compound	space group	case	theory	remark	formation energy [eV/atom]
LiVNO	Pmmn	-	PBEsol	-	-1.77
Nb2V2Pt	Pm	Pm order with 55% unlike pairs	PBEsol	-	-0.17
NbWSi3C5	P3m1	-	RPA@r2SCAN	-	0.13
TaLiI6	C2/m	-	LDA	doubtful: it includes the strain energy of another functional's geometry	-1.06